Simulation summary

Task: estimate the rev-vdW-DF2 result for the reaction Nb(Cp)* → Nb* + (Cp)* on Si-terminated NbSi2(10-12) (remark: this method missed its lab check; a much lower path may exist; DFT didn't follow the whole path).
Answer: reaction barrier measured from the adsorbed reactant 3.10 eV

Task: estimate the PBE0-D3(BJ) on r2SCAN+rVV10 geometries result for one H2 molecule in non-crystalline AlN (at one cell's bottleneck, in a ring of 4 Al and 4 N atoms, centred 1.72 Å from the nearest atom of the undisturbed glass, closest contact H to N 1.65 Å) (remark: not checked against measurements; a learned potential made the glass; for the intact gas, which may also react with the glass).
Answer: bottleneck energy of the easiest permeation path through the glass, relative to the permeant in vacuum 2.69 eV and diffusion barrier (highest point on the lowest-barrier path through the glass, relative to the lowest-energy site) 2.20 eV

Task: estimate the PW6B95-D3(BJ)//ωB97X-D3(BJ) result for the gas-phase silylation WBr5 + SiH4 → W(SiH3)Br4 + HBr (remark: not checked against measurements; strong spin-orbit coupling is left out).
Answer: heat of reaction ΔH at 298 K 69.2 kJ mol⁻¹

Q: What does RPBE//rev-vdW-DF2 give for RuO4 adsorbed on the Ru(0001) surface (remark: the same calculation in rev-vdW-DF2 missed its lab check; some starts fell apart, so it may be short-lived)?
A: The adsorption energy, with more negative values meaning stronger binding is -2.85 eV and the formation energy E_f with respect to solid ruthenium and gaseous H2O and H2 is 3.13 eV.

Task: estimate the r²SCAN result for an O atom (bonded to 1 In, 1 Ga and 2 Zn; 3.19 Å from the defect) at interstitial H (charge +1; as a hydroxyl; nearest metals Zn at 2.4 Å, In at 2.5 Å, In at 2.8 Å, Ga at 2.9 Å and Zn at 2.9 Å) in a-InGaZnO (In:Ga:Zn = 1:3:2) (remark: not checked against measurements; a learned potential made the glass; without the cell's charged background, about 0.2 eV higher per unit of positive charge; with the core hole its sign may differ).
Answer: O 1s binding energy shift in the initial-state approximation, relative to the O mean in the pristine film 0.12 eV and defect-induced initial-state shift in the O 1s binding energy of the same atom 0.04 eV

Q: What does HSE06 on r2SCAN+rVV10 geometries give for w-Al0.75Sc0.25N:Ga with Ga at 16.7% of cation sites ((0001) film at -3% biaxial strain, one quasi-random Al28Sc12Ga8N48 cell, lowest unconstrained path found for polarization reversal in 48 formula units)?
A: The computed band gap Eg (at the transition state) is 4.4 eV.

Q: What does harmonic transition-state theory on rev-vdW-DF2 give for the bond scission of adsorbed CH2CHCH2 that gives CH2CCH2* and H* on copper (111) (remark: this method missed its lab check on barriers)?
A: The decadic logarithm of the forward rate coefficient in s⁻¹ at 200 °C is -1.8, the decadic logarithm of the forward rate coefficient in s⁻¹ at 300 °C is 0.9, the decadic logarithm of the forward rate coefficient in s⁻¹ at 400 °C is 2.7 and the log10(k_rev/s⁻¹) at 300 °C, per site at unit coverages is 8.3.

Task: estimate the r2SCAN+rVV10 result for isolated Li atom on defective free-standing ML 1H-MoSe2 (one V_Se, upper Se sublayer) (where it lands from above) (remark: this method missed its lab check).
Answer: height relative to the layer mid-plane (negative below) 2.35 angstrom